First-principles data

Pt3S5Se, free-standing 2D crystal, in-plane strain: +2.25%, biaxial; RPBE (remark: doubtful); electron affinity: 4.42 eV
Hf3ZrSSe7, sheet; MS2; electron affinity: 5.12 eV
I2NbSe, free-standing 2D crystal; DFT-PBEsol; electron affinity: 4.59 eV
LaScGeI2, sheet; HSE03 (remark: doubtful); electron affinity: 4.28 eV
Hf2ZrS2Se4, sheet, +1.5% uniaxial strain in its plane, at right angles to a shortest lattice vector; DFT (LDA) (remark: doubtful); electron affinity: 5.19 eV
MoSSe, free-standing 2D crystal; DFT (LDA) (remark: doubtful); electron affinity: 3.83 eV
BiSbTe3, free-standing 2D crystal; DFT-r2SCAN (remark: doubtful); electron affinity: 4.36 eV
CaSnO2, sheet, +1.6% biaxial strain in its plane; DFT-r2SCAN; electron affinity: 1.84 eV
Sb2Se2Te, free-standing 2D crystal, in-plane uniaxial ε = +0.75%, ⊥ shortest lattice translation; DFT-r2SCAN; electron affinity: 4.70 eV
InTe, free-standing 2D crystal; DFT-r2SCAN; electron affinity: 3.88 eV
Sn2SSe, sheet; LAK; electron affinity: 2.82 eV
H2O2Zn, free-standing 2D crystal; DFT (LDA); electron affinity: 1.19 eV
HfSe6TiZr, free-standing 2D crystal, in-plane strain: +1.5%, biaxial; WC; electron affinity: 5.28 eV
GeSc2Se2Te2, free-standing 2D crystal; HSEsol (remark: doubtful); electron affinity: 5.74 eV
Si3C5, sheet, -1.6% biaxial strain in its plane; HSE06@PBE (remark: doubtful); electron affinity: 3.92 eV
MoS2, sheet, +0.5% biaxial strain in its plane; DFT-PBE; electron affinity: 4.33 eV
ordered W0.5Mo0.5S2, free-standing 2D crystal; DFT-PBEsol; electron affinity: 4.04 eV
O2Sn, free-standing 2D crystal; DFT-PBEsol; electron affinity: 5.62 eV
ordered GaSe0.5S0.5, free-standing 2D crystal, in-plane strain: +0.5%, biaxial; DFT-PBE (remark: doubtful); electron affinity: 4.19 eV
BiGeSbTe4, free-standing 2D crystal; HSE06@PBE (remark: doubtful); electron affinity: 4.52 eV
CNH6F, free-standing 2D crystal; DFT-PBE (remark: doubtful); electron affinity: 2.60 eV
SSn, free-standing 2D crystal, uniaxially strained by +1.6% along a shortest lattice vector; DFT-PBEsol (remark: doubtful: the k-points may have missed a band edge, or a crossing of bands); electron affinity: 3.27 eV
S8Sn2TiZr, free-standing 2D crystal, in-plane strain: +0.75%, biaxial; DFT-PBE; electron affinity: 6.07 eV
S2Zr, free-standing 2D crystal, uniaxially strained by +1.5% along a shortest lattice vector; DFT-r2SCAN; electron affinity: 5.21 eV
ordered Cd0.75Zn0.25F2, free-standing 2D crystal; DFT (LDA); electron affinity: 5.09 eV
Ge2SbScSe5, sheet, +1% biaxial strain in its plane; WC (remark: doubtful); electron affinity: 4.45 eV
BiSSbTe2, free-standing 2D crystal, in-plane strain: -0.5%, biaxial; PBE+SOC; electron affinity: 4.66 eV
SeSn, free-standing 2D crystal; HSE06@PBE; electron affinity: 3.17 eV
HfSe3, free-standing 2D crystal, lattice parameters set to HfTe3 values; DFT-PBEsol; electron affinity: 4.61 eV
TiSnS4, sheet, +3% biaxial strain in its plane; PBE+SOC; electron affinity: 6.34 eV
GeBi2Te4, sheet; DFT-PBEsol (remark: doubtful); electron affinity: 4.24 eV
Ge4S2SeTe, free-standing 2D crystal; SCAN (remark: doubtful: it relaxed to a cell whose proportions differ from the given one's by over 8%); electron affinity: 3.32 eV